Cs$_{2}$TeCl$_{4}$I$_{2}$ (space group I4/mmm), under 4.5 GPa
functional: DFT-PBEsol
lowest zone-center optical phonon frequency (negative if imaginary): 31.76 1/cm
relative permittivity ε$_{r}$ (electronic contribution, averaged over directions): 6.255
direction-averaged n(0): 2.501

Mg2CuAlSe4 (space group I-42m), +3% biaxial strain in the (100) plane
functional: AM05
elastic strain energy: 7.303 meV/atom
average in-plane normal stress (+ tensile, − compressive): 1.623 GPa